DFT results

- CaSi2S5 [C2/m]: r²SCAN mean atomic volume 25.8 Å³ per atom